First-principles data

Formula; Space group; Case; Functional; Remark; Surface energy [J/m^2]
ordered Sc2Mg0.5Zn0.5Cu2(100) surface; P4/m; -; r²SCAN; -; 1.46
Pd5Tl3; P-3m1; (10-12) surface; r²SCAN; -; 0.83
Pt4Ni7Te(001) surface; I4/mmm; -; r²SCAN; -; 0.09
ScZn4Mg11S16(001) surface; I4/mmm; -; PBEsol; -; 0.49
Hf2GaNTe2(01-11) surface; P-3m1; -; r²SCAN; perhaps lowered by a distortion; 0.06
NiB(210) surface; Pnma; spin-restricted; r²SCAN; -; 1.69
Na3Ge3TaSi2O14(010) surface; P1; -; r²SCAN; -; 1.05
AsS3(11-20) surface; R-3c; -; r²SCAN+rVV10; -; 0.15
Ga2Y2SrO7(001) surface; I4/mmm; -; r²SCAN+rVV10; -; 1.46
W3P(001) surface; P4/nmm; -; r²SCAN; -; 0.84
Sn4In8Zn3TcP16(201) surface; P-4m2; -; r²SCAN; -; 0.82
Na2PSe2S(100) surface; C2/m; -; r²SCAN+rVV10; -; 0.34
Sn5GeO12; Pmmm; (131) surface; r²SCAN+rVV10; -; 1.70
ScCsO2(0001) surface; P6_3/mmc; -; r²SCAN; may be polar; 2.04
BePtBr6; P1; (1-10) surface; r²SCAN; -; 0.04
Au2BaTe2(100) surface; Fmmm; -; r²SCAN+rVV10; -; 0.37